Calculated properties

1. CoNi5S8 (I-4m2, No. 119), neutral Ni vacancy (4-fold site), periodic cell with 28 atoms: r2SCAN+rVV10 D(E) averaged from about 0.4 eV below to about 0.4 eV above E_F 0.500 states/eV per atom
2. EuHg (Pm-3m): rMS-RPBEl D(E) averaged from about 0.4 eV below to about 0.4 eV above E_F 3.012 states/eV per atom, spin polarization ratio near the Fermi energy 80.26 %, largest local spin magnetic moment μ_spin 6.604 Bohr magnetons
3. MnGaGe (P4/nmm, No. 129), Fe-on-Mn substitution, 1 in every 8 substituted: HSE12s D(E) averaged from about 0.4 eV below to about 0.4 eV above E_F 0.264 states/eV per atom, spin polarization ratio near the Fermi energy -4.89 %, M_tot per cell 29.05 Bohr magnetons, largest local spin magnetic moment μ_spin 4.101 Bohr magnetons
4. MgMnSi (P4/nmm, No. 129), neutral Si vacancy, periodic cell with 24 atoms: LDA D(E) averaged from about 0.4 eV below to about 0.4 eV above E_F 0.557 states/eV per atom, spin polarization ratio near the Fermi energy -21.19 %, M_tot per cell 16.82 Bohr magnetons, largest local spin magnetic moment μ_spin 2.665 Bohr magnetons
5. Ti5Ru2C3 (R-3m, No. 166), neutral Ru vacancy, periodic cell with 40 atoms: r2SCAN D(E) averaged from about 0.4 eV below to about 0.4 eV above E_F 0.502 states/eV per atom
6. YCuSi (P6_3/mmc, No. 194), La-on-Y substitution, 1 in every 8 substituted: PBEsol D(E) averaged from about 0.4 eV below to about 0.4 eV above E_F 0.470 states/eV per atom
7. Rh3Bi2S2 (I2_13, No. 199), Br-on-S substitution, 1 in every 8 substituted: r2SCAN D(E) averaged from about 0.4 eV below to about 0.4 eV above E_F 0.482 states/eV per atom
8. Ag4Cu3Al (R3m, No. 160): PBEsol D(E) averaged from about 0.4 eV below to about 0.4 eV above E_F 0.285 states/eV per atom